Simulation summary

At the GGA-PBE level, Al₅Rh₂Ru₃ (P4/mmm) (+2% equibiaxial strain in (100), other strain components zero) (remark: doubtful: it includes the strain energy of another functional's geometry) shows a strain energy of -8.136 meV/atom.